First-principles data

crystal; case; method; remark; result
GaN (space group P63mc) with 2.08% Cd occupancy of the Ga sites (9.2×10²⁰ Cd atoms per cm³); periodic array of neutral dopants, at the undoped r2SCAN lattice, no spin-orbit coupling; LAK on r2SCAN geometries; not checked against measurements; "total spin moment per impurity 0.68 μ_B; local magnetization on Cd 0.03 μ_B; spin moment on the atoms adjacent to Cd 0.25 μ_B"
2H-MoSe2 (P63/mmc) with P on 2.08% of the Se sites (6.7×10²⁰ cm⁻³); bulk layered crystal, periodic array of neutral dopants, at the undoped r2SCAN+rVV10 lattice, site symmetry 3m; r2SCAN+rVV10; "not checked against measurements; the moment in the relaxation may come from a coarse k-mesh"; total spin moment per impurity 0.10 μ_B
In2O3 (Ia-3) with W on 6.25% of the In sites (1.9×10²¹ cm⁻³); periodic array of neutral dopants, site beside 6 O, at the undoped r2SCAN lattice, site symmetry 2, no spin-orbit coupling; TASK on r2SCAN geometries; "not checked against measurements; another form is close in energy, and other methods may prefer it"; "total spin moment per impurity 2.07 μ_B; local magnetization on W 1.66 μ_B; spin moment on the atoms adjacent to W -0.10 μ_B"
3C-SiC (F-43m) with B on 1.56% of the C sites (7.6×10²⁰ cm⁻³); periodic array of neutral dopants, at the undoped r2SCAN lattice, no spin-orbit coupling; LAK on r2SCAN geometries; "not checked against measurements; its carriers are neither clearly free nor bound"; "total spin moment per impurity 0.93 μ_B; local magnetization on B 0.14 μ_B; spin moment on the atoms adjacent to B 0.08 μ_B"
GaN (space group P63mc) with 1.39% Ge occupancy of the N sites (6.1×10²⁰ Ge atoms per cm³); periodic array of neutral dopants, at the undoped r2SCAN lattice, no spin-orbit coupling; LAK on r2SCAN geometries; not checked against measurements; "total spin moment per impurity 1 μ_B; local magnetization on Ge 0.28 μ_B; spin moment on the atoms adjacent to Ge 0.15 μ_B"
hexagonal 2H-MoSe2 (P63/mmc) with Se sites 1.56% occupied by Br (5.0×10²⁰ dopants/cm³); bulk layered crystal, periodic array of neutral dopants, at the undoped r2SCAN+rVV10 lattice, site symmetry 3m; r2SCAN+rVV10; "not checked against measurements; the moment in the relaxation may come from a coarse k-mesh"; total spin moment per impurity 0.26 μ_B
2H-MoSe2 (P63/mmc) with 6.25% of the Se atoms replaced by Br (2.0×10²¹ cm⁻³); bulk layered crystal, periodic array of neutral dopants, at the undoped r2SCAN+rVV10 lattice, no spin-orbit coupling; TASK on r2SCAN+rVV10 geometries; "not checked against measurements; its carriers are neither clearly free nor bound"; "total spin moment per impurity 0.95 μ_B; local magnetization on Br 0.04 μ_B; spin moment on the atoms adjacent to Br 1.16 μ_B"
crystalline InGaZnO4 (R3m) containing 7.7×10²⁰ cm⁻³ of substitutional Nb on 6.25% of the Zn positions; crystal with Ga and Zn in separate layers, periodic array of neutral dopants, at the undoped r2SCAN lattice, no spin-orbit coupling; DFT-r2SCAN; "not checked against measurements; dopant states pin the Fermi level, so the carrier count is an estimate"; "total spin moment per impurity 1.48 μ_B; local magnetization on Nb 1.10 μ_B; spin moment on the atoms adjacent to Nb 0.03 μ_B"
bulk ZnO (P63mc) in which molybdenum occupies 6.25% of the zinc positions (impurity density 2.6×10²¹ cm⁻³); periodic array of neutral dopants, at the undoped r2SCAN lattice, no spin-orbit coupling; TASK on r2SCAN geometries; "not checked against measurements; dopant states pin the Fermi level, so the carrier count is an estimate"; "total spin moment per impurity 3.34 μ_B; local magnetization on Mo 2.66 μ_B; spin moment on the atoms adjacent to Mo 0.07 μ_B"
crystalline InGaZnO4 (R3m) at a substitutional Ta doping level of 3.1×10²¹/cm³ (Ga-site fraction 25%); crystal with Ga and Zn in separate layers, periodic array of neutral dopants, at the undoped r2SCAN lattice, no spin-orbit coupling; LAK on r2SCAN geometries; "not checked against measurements; dopant states pin the Fermi level, so the carrier count is an estimate"; "total spin moment per impurity 0.81 μ_B; local magnetization on Ta 0.52 μ_B; spin moment on the atoms adjacent to Ta 0.00 μ_B"
SnO2 (P42/mnm) with Nb on 4.17% of the Sn sites (1.1×10²¹ cm⁻³); periodic array of neutral dopants, at the undoped r2SCAN lattice, no spin-orbit coupling; DFT-r2SCAN; "not checked against measurements; dopant states pin the Fermi level, so the carrier count is an estimate"; "total spin moment per impurity 0.79 μ_B; local magnetization on Nb 0.58 μ_B; spin moment on the atoms adjacent to Nb -0.05 μ_B"
3C-SiC (F-43m) with In on 0.926% of the Si sites (4.5×10²⁰ cm⁻³); periodic array of neutral dopants, at the undoped r2SCAN lattice, no spin-orbit coupling; LAK on r2SCAN geometries; "not checked against measurements; its carriers are neither clearly free nor bound"; "total spin moment per impurity 0.69 μ_B; local magnetization on In 0.05 μ_B; spin moment on the atoms adjacent to In 0.15 μ_B"
2H-WSe2 (P63/mmc) with Nb on 12.5% of the W sites (2.0×10²¹ cm⁻³); bulk layered crystal, periodic array of neutral dopants, at the undoped r2SCAN+rVV10 lattice, site symmetry -6m2; r2SCAN+rVV10; "not checked against measurements; the moment in the relaxation may come from a coarse k-mesh"; total spin moment per impurity 0.30 μ_B
F-43m SiGe host with nitrogen incorporated at 3.12% of the germanium lattice positions (7.3×10²⁰ cm⁻³); ordered alloy, periodic array of neutral dopants, at the undoped r2SCAN lattice, site symmetry 3m, no spin-orbit coupling; LAK on r2SCAN geometries; not checked against measurements; "total spin moment per impurity 1 μ_B; local magnetization on N 0.06 μ_B; spin moment on the atoms adjacent to N 0.27 μ_B"
hexagonal 2H-WS2 (P63/mmc) with S sites 2.08% occupied by Br (7.7×10²⁰ dopants/cm³); bulk layered crystal, periodic array of neutral dopants, at the undoped r2SCAN+rVV10 lattice, no spin-orbit coupling; LAK on r2SCAN+rVV10 geometries; "not checked against measurements; its carriers are neither clearly free nor bound"; "total spin moment per impurity 0.69 μ_B; local magnetization on Br 0.03 μ_B; spin moment on the atoms adjacent to Br 0.50 μ_B"
F-43m 3C-SiC with N impurities filling 6.25% of the Si sites (N_N = 3.0×10²¹ cm⁻³); periodic array of neutral dopants, at the undoped r2SCAN lattice, site symmetry 3m, no spin-orbit coupling; LAK on r2SCAN geometries; not checked against measurements; "total spin moment per impurity 1 μ_B; local magnetization on N 0.21 μ_B; spin moment on the atoms adjacent to N 0.30 μ_B"
bulk GaN (P63mc) in which cadmium occupies 6.25% of the gallium positions (impurity density 2.7×10²¹ cm⁻³); periodic array of neutral dopants, at the undoped r2SCAN lattice, no spin-orbit coupling; LAK on r2SCAN geometries; "not checked against measurements; its carriers are neither clearly free nor bound"; "total spin moment per impurity 1 μ_B; local magnetization on Cd 0.08 μ_B; spin moment on the atoms adjacent to Cd 0.68 μ_B"
ZnO (P63mc) with Ti on 2.78% of the Zn sites (1.2×10²¹ cm⁻³); periodic array of neutral dopants, at the undoped r2SCAN lattice, no spin-orbit coupling; HSE06 on r2SCAN geometries; not checked against measurements; "total spin moment per impurity 0.55 μ_B; local magnetization on Ti 0.02 μ_B; spin moment on the atoms adjacent to Ti 0.00 μ_B"
2H-WSe2 (P63/mmc) with 12.5% of the W atoms replaced by Ta (2.0×10²¹ cm⁻³); bulk layered crystal, periodic array of neutral dopants, at the undoped r2SCAN+rVV10 lattice, no spin-orbit coupling; TASK on r2SCAN+rVV10 geometries; not checked against measurements; "total spin moment per impurity 0.18 μ_B; local magnetization on Ta 0.03 μ_B; spin moment on the atoms adjacent to Ta 0.00 μ_B"
F-43m 3C-SiC with Al impurities filling 3.7% of the C sites (N_Al = 1.8×10²¹ cm⁻³); periodic array of neutral dopants, at the undoped r2SCAN lattice, no spin-orbit coupling; HSE06 on r2SCAN geometries; not checked against measurements; "total spin moment per impurity 1 μ_B; local magnetization on Al 0.15 μ_B; spin moment on the atoms adjacent to Al 0.22 μ_B"
4H-SiC:In (P63mc, [In] = 1.3×10²¹ cm⁻³, 2.78% of Si sites); periodic array of neutral dopants, site beside 4 C (hexagonal), at the undoped r2SCAN lattice, site symmetry 3m, no spin-orbit coupling; LAK on r2SCAN geometries; "not checked against measurements; another form is close in energy, and other methods may prefer it; its carriers are neither clearly free nor bound"; "total spin moment per impurity 0.93 μ_B; local magnetization on In 0.09 μ_B; spin moment on the atoms adjacent to In 0.30 μ_B"
SnO2 (P42/mnm) heavily doped with Mo to 1.7×10²¹ cm⁻³ (6.25% substitution of Sn); periodic array of neutral dopants, at the undoped r2SCAN lattice, no spin-orbit coupling; DFT-r2SCAN; "not checked against measurements; dopant states pin the Fermi level, so the carrier count is an estimate"; "total spin moment per impurity 1.98 μ_B; local magnetization on Mo 1.66 μ_B; spin moment on the atoms adjacent to Mo 0.02 μ_B"
2H-WS2 (P63/mmc) with Br on 1% of the S sites (3.7×10²⁰ cm⁻³); bulk layered crystal, periodic array of neutral dopants, at the undoped r2SCAN+rVV10 lattice, no spin-orbit coupling; TASK on r2SCAN+rVV10 geometries; "not checked against measurements; its carriers are neither clearly free nor bound"; "total spin moment per impurity 0.91 μ_B; local magnetization on Br 0.04 μ_B; spin moment on the atoms adjacent to Br 0.59 μ_B"
N-substituted diamond (Fd-3m, N/(N+C) = 0.781%, N content 1.4×10²¹ cm⁻³); periodic array of neutral dopants, at the undoped r2SCAN lattice, site symmetry 3m, no spin-orbit coupling; TASK on r2SCAN geometries; not checked against measurements; "total spin moment per impurity 1 μ_B; local magnetization on N 0.18 μ_B; spin moment on the atoms adjacent to N 0.43 μ_B"
4H polytype of SiC (P6₃mc) in which aluminum occupies 1.56% of the carbon sites (7.6×10²⁰ dopants per cm³); periodic array of neutral dopants, site beside 4 Si (hexagonal), at the undoped r2SCAN lattice, site symmetry 3m, no spin-orbit coupling; HSE06 on r2SCAN geometries; "not checked against measurements; another form is close in energy, and other methods may prefer it"; "total spin moment per impurity 1 μ_B; local magnetization on Al 0.14 μ_B; spin moment on the atoms adjacent to Al 0.21 μ_B"
3C-SiC (F-43m) with N on 3.7% of the Si sites (1.8×10²¹ cm⁻³); periodic array of neutral dopants, at the undoped r2SCAN lattice, site symmetry 3m, no spin-orbit coupling; LAK on r2SCAN geometries; not checked against measurements; "total spin moment per impurity 1 μ_B; local magnetization on N 0.23 μ_B; spin moment on the atoms adjacent to N 0.29 μ_B"
4H-SiC:Sb (P63mc, [Sb] = 3.0×10²¹ cm⁻³, 6.25% of C sites); periodic array of neutral dopants, site beside 4 Si (hexagonal), at the undoped r2SCAN lattice, site symmetry 3m, no spin-orbit coupling; HSE06 on r2SCAN geometries; "not checked against measurements; another form is close in energy, and other methods may prefer it"; "total spin moment per impurity 0.78 μ_B; local magnetization on Sb 0.07 μ_B; spin moment on the atoms adjacent to Sb 0.13 μ_B"
hexagonal 2H-WSe2 (P63/mmc) with Se sites 2.08% occupied by N (6.7×10²⁰ dopants/cm³); bulk layered crystal, periodic array of neutral dopants, at the undoped r2SCAN+rVV10 lattice, no spin-orbit coupling; TASK on r2SCAN+rVV10 geometries; "not checked against measurements; its carriers are neither clearly free nor bound"; "total spin moment per impurity 0.48 μ_B; local magnetization on N 0.08 μ_B; spin moment on the atoms adjacent to N 0.04 μ_B"
In-doped 3C-SiC (F-43m, 7.6×10²⁰ cm⁻³, 1.56% of Si sites substituted); periodic array of neutral dopants, at the undoped r2SCAN lattice, no spin-orbit coupling; DFT-r2SCAN; "not checked against measurements; its carriers are neither clearly free nor bound"; "total spin moment per impurity 0.87 μ_B; local magnetization on In 0.05 μ_B; spin moment on the atoms adjacent to In 0.22 μ_B"
crystalline InGaZnO4 (R3m) at a substitutional Ti doping level of 1.4×10²¹/cm³ (In-site fraction 11.1%); crystal with Ga and Zn in separate layers, periodic array of neutral dopants, at the undoped r2SCAN lattice, no spin-orbit coupling; TASK on r2SCAN geometries; "not checked against measurements; dopant states pin the Fermi level, so the carrier count is an estimate"; "total spin moment per impurity 0.91 μ_B; local magnetization on Ti 0.81 μ_B; spin moment on the atoms adjacent to Ti -0.09 μ_B"
4H-SiC:In (P63mc, [In] = 3.0×10²¹ cm⁻³, 6.25% of Si sites); periodic array of neutral dopants, site beside 4 C (hexagonal), at the undoped r2SCAN lattice, site symmetry 3m, no spin-orbit coupling; HSE06 on r2SCAN geometries; "not checked against measurements; another form is close in energy, and other methods may prefer it; its carriers are neither clearly free nor bound"; "total spin moment per impurity 0.78 μ_B; local magnetization on In 0.09 μ_B; spin moment on the atoms adjacent to In 0.41 μ_B"
Nb-doped β-Ga2O3 (C2/m, 8.33% of Ga sites substituted, 3.2×10²¹ cm⁻³); periodic array of neutral dopants, site beside 6 O, at the undoped r2SCAN lattice, site symmetry m, no spin-orbit coupling; HSE06 on r2SCAN geometries; not checked against measurements; "total spin moment per impurity 1.98 μ_B; local magnetization on Nb 1.51 μ_B; spin moment on the atoms adjacent to Nb 0.03 μ_B"